Simulation summary

Calculations on Ge2SnTe3 in P3m1, trigonal with SevenNet-l3i5 (machine-learned potential) yield a volume of 29.9 Å3/atom.
With PBEsol, we obtain for ordered AlAs0.75Sb0.25 in Cm, monoclinic (remark: doubtful) a CBM effective mass of 0.32 m_e.